Computed values

CH$_{3}$OH* → CH$_{2}$OH* + H* on Ir(211) at a MeCp precoverage of 1.6 nm⁻², 1.82 nm² cell by optB88-vdW//rev-vdW-DF2 (remark: the same calculation in rev-vdW-DF2 missed its lab check on clean surfaces' barriers; any barrier to entering the layer is left out) => energy of the transition state relative to the gas-phase reactant -0.13 eV